compound & system & method & remark & result \\
\hline
the reaction cyclo[C(CHC)CHCCHCHCH]* → cyclo[C(CHC)CCCHCHCH]* + H* on Ru(10-11) & - & harmonic transition-state theory on optB88-vdW//rev-vdW-DF2 & the same calculation in rev-vdW-DF2 missed its lab check on barriers & log10 of the forward rate constant in s⁻¹ (200 °C) 7.3; log10 of the forward rate constant in s⁻¹ (300 °C) 8.4; log10 of the forward rate constant in s⁻¹ (400 °C) 9.1; log10 of the backward rate constant in s⁻¹ (300 °C, per site at unit coverages) 6.0 \\
surface reaction Al(CH$_3$)$_2$(ads) + MoOCl$_3$(ads) → Al(CH$_3$)$_2$Cl(ads) + MoOCl$_2$(ads) on Mo(110) & - & harmonic transition-state theory on RPBE//rev-vdW-DF2 & further bonds break past the saddle & log10 of the forward rate constant in s⁻¹ (200 °C, per site at unit coverages) 10.4; log10 of the forward rate constant in s⁻¹ (300 °C, per site at unit coverages) 10.7; log10 of the forward rate constant in s⁻¹ (400 °C, per site at unit coverages) 10.9; log10 of the backward rate constant in s⁻¹ (300 °C, per site at unit coverages) 11.0 \\
loss of one I atom from adsorbed SiF$_2$I to the Co/Si-terminated CoSi(100) surface, leaving SiF$_2$* and I* & - & harmonic transition-state theory on optB88-vdW//rev-vdW-DF2 & the same calculation in rev-vdW-DF2 missed its lab check on barriers & log10 of the forward rate constant in s⁻¹ (200 °C) 10.9; log10 of the forward rate constant in s⁻¹ (300 °C) 11.3; log10 of the forward rate constant in s⁻¹ (400 °C) 11.5; log10 of the backward rate constant in s⁻¹ (300 °C, per site at unit coverages) 12.2 \\
reaction NH2* + O* → NH* + OH* on Ni/Si-terminated NiSi(010) (axes b < a < c) & - & harmonic transition-state theory on RPBE//rev-vdW-DF2 & - & log10 of the forward rate constant in s⁻¹ (200 °C, per site at unit coverages) 3.8; log10 of the forward rate constant in s⁻¹ (300 °C, per site at unit coverages) 5.4; log10 of the forward rate constant in s⁻¹ (400 °C, per site at unit coverages) 6.5; log10 of the backward rate constant in s⁻¹ (300 °C, per site at unit coverages) 5.9 \\
Al(CH$_3$)Br(ads) → Al(CH$_3$)(ads) + Br(ads) on the W(110) surface & - & harmonic transition-state theory on r2SCAN+rVV10//rev-vdW-DF2 & the same calculation in rev-vdW-DF2 missed its lab check on barriers; a bond is so stretched that an adsorbate may be little more than its pieces & log10 of the forward rate constant in s⁻¹ (200 °C) 12.1; log10 of the forward rate constant in s⁻¹ (300 °C) 12.2; log10 of the forward rate constant in s⁻¹ (400 °C) 12.3 \\
loss of one Cl atom from adsorbed Nb(CH$_3$)$_3$Cl to the surface, forming Nb(CH$_3$)$_3$* and Cl*, on Si-terminated NbSi$_2$(10$\bar{1}$2) & - & harmonic transition-state theory on optB88-vdW//rev-vdW-DF2 & the same calculation in rev-vdW-DF2 missed its lab check on barriers; the barrier may be far too high, as the path may not begin at the reactant's lowest pose & log10 of the forward rate constant in s⁻¹ (200 °C) 9.1; log10 of the forward rate constant in s⁻¹ (300 °C) 9.7; log10 of the forward rate constant in s⁻¹ (400 °C) 10.1 \\
reaction tmeda* → CH3N(CH2)CH2CH2N(CH3)CH3* + H* on Al/Co-terminated CoAl(110) & tmeda: tetramethylethylenediamine & harmonic transition-state theory on optB88-vdW//rev-vdW-DF2 & the same calculation in rev-vdW-DF2 missed its lab check on barriers & log10 of the forward rate constant in s⁻¹ (200 °C) 6.2; log10 of the forward rate constant in s⁻¹ (300 °C) 7.3; log10 of the forward rate constant in s⁻¹ (400 °C) 8.2; log10 of the backward rate constant in s⁻¹ (300 °C, per site at unit coverages) 3.0; log10 of the reaction probability per collision from the gas (300 °C) 0.0 \\
reaction NiCl* → Ni* + Cl* on Ni-terminated δ-Ni2Si(100) (axes b < a < c) & - & harmonic transition-state theory on r2SCAN+rVV10//rev-vdW-DF2 & the same calculation in rev-vdW-DF2 missed its lab check on barriers & log10 of the forward rate constant in s⁻¹ (200 °C) 8.9; log10 of the forward rate constant in s⁻¹ (300 °C) 9.5; log10 of the forward rate constant in s⁻¹ (400 °C) 10.0; log10 of the backward rate constant in s⁻¹ (300 °C, per site at unit coverages) 11.7 \\
surface reaction MoCl$_4$(ads) + SiCl$_3$(ads) → MoCl$_3$(ads) + SiCl$_4$(ads) on Si-terminated Mo$_3$Si(110) & - & harmonic transition-state theory on optB88-vdW//rev-vdW-DF2 & the same calculation in rev-vdW-DF2 missed its lab check on barriers; further bonds break past the saddle & log10 of the forward rate constant in s⁻¹ (200 °C, per site at unit coverages) 1.5; log10 of the forward rate constant in s⁻¹ (300 °C, per site at unit coverages) 3.5; log10 of the forward rate constant in s⁻¹ (400 °C, per site at unit coverages) 4.9; log10 of the backward rate constant in s⁻¹ (300 °C, per site at unit coverages) 9.1 \\
cleavage of adsorbed SiIN(CH$_3$)$_2$ into adsorbed SiN(CH$_3$)$_2$ and one I adatom on the Si-terminated (021) face of TiSi$_2$ in the C49 structure (lattice constants ordered a < c < b) & - & harmonic transition-state theory on RPBE//rev-vdW-DF2 & - & log10 of the forward rate constant in s⁻¹ (200 °C) 12.8; log10 of the forward rate constant in s⁻¹ (300 °C) 13.1; log10 of the forward rate constant in s⁻¹ (400 °C) 13.1; log10 of the backward rate constant in s⁻¹ (300 °C, per site at unit coverages) 5.2 \\
loss of one I atom from adsorbed SiCl$_2$I$_2$ to the surface, forming SiCl$_2$I* and I*, on Si-terminated NiSi$_2$(111) & - & harmonic transition-state theory on rev-vdW-DF2 & this method missed its lab check on barriers & log10 of the forward rate constant in s⁻¹ (200 °C) 8.9; log10 of the forward rate constant in s⁻¹ (300 °C) 9.6; log10 of the forward rate constant in s⁻¹ (400 °C) 10.0; log10 of the backward rate constant in s⁻¹ (300 °C, per site at unit coverages) -1.4; log10 of the reaction probability per collision from the gas (300 °C) -2.9 \\
H atom transfer from adsorbed AlHCl to the Al-terminated θ-CuAl$_2$(001) surface, leaving AlCl* & - & harmonic transition-state theory on r2SCAN+rVV10//rev-vdW-DF2 & the same calculation in rev-vdW-DF2 missed its lab check on barriers & log10 of the forward rate constant in s⁻¹ (200 °C) 6.2; log10 of the forward rate constant in s⁻¹ (300 °C) 7.4; log10 of the forward rate constant in s⁻¹ (400 °C) 8.2; log10 of the backward rate constant in s⁻¹ (300 °C, per site at unit coverages) 11.0 \\
HF(a) + O(a) → OH(a) + F(a) on Co(0001) & - & harmonic transition-state theory on RPBE//rev-vdW-DF2 & a lower minimum lies just before the saddle & log10 of the forward rate constant in s⁻¹ (200 °C, per site at unit coverages) 10.5; log10 of the forward rate constant in s⁻¹ (300 °C, per site at unit coverages) 10.6; log10 of the forward rate constant in s⁻¹ (400 °C, per site at unit coverages) 10.6 \\
the reaction Si(CH3)3(N(C(CH3)(NCH3))(CH3))* → Me-amd* + Si(CH3)3* on Ir(111) & Me-amd: N,N'-dimethylacetamidinate & harmonic transition-state theory on RPBE//rev-vdW-DF2 & the reactant is unbound in this method, so this means little & log10 of the forward rate constant in s⁻¹ (200 °C) 5.2; log10 of the forward rate constant in s⁻¹ (300 °C) 6.7; log10 of the forward rate constant in s⁻¹ (400 °C) 7.7 \\
reaction Al(acac)Cl* → AlCl* + acac* on Al-terminated RuAl(100) & acac: acetylacetonate & harmonic transition-state theory on rev-vdW-DF2 & this method missed its lab check on barriers & log10 of the forward rate constant in s⁻¹ (200 °C) -4.7; log10 of the forward rate constant in s⁻¹ (300 °C) -1.1; log10 of the forward rate constant in s⁻¹ (400 °C) 1.4; log10 of the backward rate constant in s⁻¹ (300 °C, per site at unit coverages) 11.9 \\
TiBr$_3$* ⟶ TiBr$_2$* + Br* at the Al-terminated (110) facet of γ-phase TiAl & - & harmonic transition-state theory on RPBE//rev-vdW-DF2 & may include the slab's own magnetism & log10 of the forward rate constant in s⁻¹ (200 °C) 10.1; log10 of the forward rate constant in s⁻¹ (300 °C) 10.5; log10 of the forward rate constant in s⁻¹ (400 °C) 10.8; log10 of the backward rate constant in s⁻¹ (300 °C, per site at unit coverages) 11.6 \\
elementary step Al(N(CH$_3$)$_2$)2* + ScBr$_3$* → Al(N(CH$_3$)$_2$)2Br* + ScBr$_2$* on Al$_3$Sc(111) with mixed Al/Sc termination & - & harmonic transition-state theory on optB88-vdW//rev-vdW-DF2 & the same calculation in rev-vdW-DF2 missed its lab check on barriers & log10 of the forward rate constant in s⁻¹ (200 °C, per site at unit coverages) 3.6; log10 of the forward rate constant in s⁻¹ (300 °C, per site at unit coverages) 5.0; log10 of the forward rate constant in s⁻¹ (400 °C, per site at unit coverages) 6.0 \\
the reaction H2O* + I* → HI* + OH* on Al-terminated Al3Ti(110) & - & harmonic transition-state theory on rev-vdW-DF2 & this method missed its lab check on barriers; a lower minimum lies just before the saddle & log10 of the forward rate constant in s⁻¹ (200 °C, per site at unit coverages) 6.9; log10 of the forward rate constant in s⁻¹ (300 °C, per site at unit coverages) 7.7; log10 of the forward rate constant in s⁻¹ (400 °C, per site at unit coverages) 8.3 \\
H-elimination step cyclo[CH$_2$CH$_2$CH$_2$CH$_2$CH$_2$CH$_2$CH$_2$CH]* → cyclo[CH$_2$CH$_2$CH$_2$CH$_2$CH$_2$CH$_2$CHCH]* + H* on an Rh(111) slab & - & harmonic transition-state theory on r2SCAN+rVV10//rev-vdW-DF2 & the same calculation in rev-vdW-DF2 missed its lab check on barriers; the slab's lower magnetic state isn't used & log10 of the forward rate constant in s⁻¹ (200 °C) 9.4; log10 of the forward rate constant in s⁻¹ (300 °C) 10.1; log10 of the forward rate constant in s⁻¹ (400 °C) 10.6; log10 of the backward rate constant in s⁻¹ (300 °C, per site at unit coverages) 4.0 \\
SiH$_3$SiHSiH$_3$* → SiH$_3$SiH* + SiH$_3$* on the Si-terminated (10$\bar{1}$1) surface of hexagonal MoSi$_2$ & - & harmonic transition-state theory on optB88-vdW//rev-vdW-DF2 & the same calculation in rev-vdW-DF2 missed its lab check on barriers; a lower path, on which other bonds change too, may exist; the barrier may be far too high, as the path may not begin at the reactant's lowest pose & log10 of the forward rate constant in s⁻¹ (200 °C) 6.7; log10 of the forward rate constant in s⁻¹ (300 °C) 7.6; log10 of the forward rate constant in s⁻¹ (400 °C) 8.3 \\
Ir(CH$_3$)(CO)$_3$(ads) → Ir(CO)$_3$(ads) + CH$_3$(ads) on mixed-terminated (Al/Ir) IrAl(110) & - & harmonic transition-state theory on rev-vdW-DF2 & this method missed its lab check on barriers & log10 of the forward rate constant in s⁻¹ (200 °C) 2.8; log10 of the forward rate constant in s⁻¹ (300 °C) 4.6; log10 of the forward rate constant in s⁻¹ (400 °C) 5.9; log10 of the backward rate constant in s⁻¹ (300 °C, per site at unit coverages) 1.9 \\
CH$_2$NH$_2$* → CH$_2$* + NH$_2$* on TiSi(210) (Si-term., b < c < a) & - & harmonic transition-state theory on optB88-vdW//rev-vdW-DF2 & the same calculation in rev-vdW-DF2 missed its lab check on barriers & log10 of the forward rate constant in s⁻¹ (200 °C) 4.2; log10 of the forward rate constant in s⁻¹ (300 °C) 5.8; log10 of the forward rate constant in s⁻¹ (400 °C) 7.0; log10 of the backward rate constant in s⁻¹ (300 °C, per site at unit coverages) -0.5 \\
Ti(NH)Br$_3$ + H → Ti(NH)Br$_2$ + HBr reaction with all species adsorbed on N/Ti-terminated TiN(100) & - & harmonic transition-state theory on RPBE//rev-vdW-DF2 & freeing the products takes more than this barrier; a reactant or product has no intact minimum & log10 of the forward rate constant in s⁻¹ (200 °C, per site at unit coverages) -5.4; log10 of the forward rate constant in s⁻¹ (300 °C, per site at unit coverages) -2.1; log10 of the forward rate constant in s⁻¹ (400 °C, per site at unit coverages) 0.3 \\
loss of one H atom from adsorbed CH$_3$ to the Al/Ni-terminated NiAl(110) surface, leaving CH$_2$* and H* & - & harmonic transition-state theory on rev-vdW-DF2 & this method missed its lab check on barriers & log10 of the forward rate constant in s⁻¹ (200 °C) 5.1; log10 of the forward rate constant in s⁻¹ (300 °C) 6.5; log10 of the forward rate constant in s⁻¹ (400 °C) 7.5; log10 of the backward rate constant in s⁻¹ (300 °C, per site at unit coverages) 8.8 \\
Mo(NH)Cl$_2$* decomposition to MoNCl$_2$* + H* over Mo/N-terminated β-Mo$_2$N(001) & - & harmonic transition-state theory on RPBE//rev-vdW-DF2 & the barrier may be too low, as DFT didn't follow the whole path & log10 of the forward rate constant in s⁻¹ (200 °C) 4.4; log10 of the forward rate constant in s⁻¹ (300 °C) 5.8; log10 of the forward rate constant in s⁻¹ (400 °C) 6.8; log10 of the backward rate constant in s⁻¹ (300 °C, per site at unit coverages) 3.6 \\
the reaction SiClCH3* → CH3* + SiCl* on Si-terminated tetragonal WSi2(112) & - & harmonic transition-state theory on rev-vdW-DF2 & this method missed its lab check on barriers; the surface itself rearranges; a much lower path may exist & log10 of the forward rate constant in s⁻¹ (200 °C) -0.3; log10 of the forward rate constant in s⁻¹ (300 °C) 2.0; log10 of the forward rate constant in s⁻¹ (400 °C) 3.6; log10 of the backward rate constant in s⁻¹ (300 °C, per site at unit coverages) 0.7 \\
dissociation of adsorbed SiF$_2$N(CH$_3$)$_2$ into adsorbed SiFN(CH$_3$)$_2$ and adsorbed F on the Ru/Si-terminated (110) surface of CsCl-type RuSi & - & harmonic transition-state theory on RPBE//rev-vdW-DF2 & - & log10 of the forward rate constant in s⁻¹ (200 °C) 7.1; log10 of the forward rate constant in s⁻¹ (300 °C) 8.3; log10 of the forward rate constant in s⁻¹ (400 °C) 9.2; log10 of the backward rate constant in s⁻¹ (300 °C, per site at unit coverages) 13.1 \\
reaction Zr(N(CH3)2)(Cp)* → Zr(Cp)* + N(CH3)2* on Si-terminated ZrSi2(021) (axes c < a < b) & - & harmonic transition-state theory on r2SCAN+rVV10//rev-vdW-DF2 & the same calculation in rev-vdW-DF2 missed its lab check on barriers & log10 of the forward rate constant in s⁻¹ (200 °C) 9.9; log10 of the forward rate constant in s⁻¹ (300 °C) 10.5; log10 of the forward rate constant in s⁻¹ (400 °C) 10.9; log10 of the backward rate constant in s⁻¹ (300 °C, per site at unit coverages) 3.4 \\
the reaction CH2CCH* → CH2* + CHC* on Si-terminated MnP-type RhSi(011) (axes b < a < c) & - & harmonic transition-state theory on optB88-vdW//rev-vdW-DF2 & the same calculation in rev-vdW-DF2 missed its lab check on barriers & log10 of the forward rate constant in s⁻¹ (200 °C) -2.0; log10 of the forward rate constant in s⁻¹ (300 °C) 0.7; log10 of the forward rate constant in s⁻¹ (400 °C) 2.6; log10 of the backward rate constant in s⁻¹ (300 °C, per site at unit coverages) 5.9 \\
the reaction (CH3)2NNH2* → CH3N(CH3)NH* + H* on Hf/N-terminated HfN(100) & - & harmonic transition-state theory on RPBE//rev-vdW-DF2 & the program warned about an electronic state; the barrier may be too low, as DFT didn't follow the whole path & log10 of the forward rate constant in s⁻¹ (200 °C) 7.2; log10 of the forward rate constant in s⁻¹ (300 °C) 8.2; log10 of the forward rate constant in s⁻¹ (400 °C) 8.9; log10 of the backward rate constant in s⁻¹ (300 °C, per site at unit coverages) -2.6; log10 of the reaction probability per collision from the gas (300 °C) -7.8 \\
reaction Mo(N(CH3)2)* + H* → Mo* + HN(CH3)2* on Si-terminated Mo5Si3(110) & - & harmonic transition-state theory on r2SCAN+rVV10//rev-vdW-DF2 & the same calculation in rev-vdW-DF2 missed its lab check on barriers; only an estimate, as no saddle converged & log10 of the forward rate constant in s⁻¹ (200 °C, per site at unit coverages) -5.7; log10 of the forward rate constant in s⁻¹ (300 °C, per site at unit coverages) -2.4; log10 of the forward rate constant in s⁻¹ (400 °C, per site at unit coverages) 0.0; log10 of the backward rate constant in s⁻¹ (300 °C, per site at unit coverages) 10.5 \\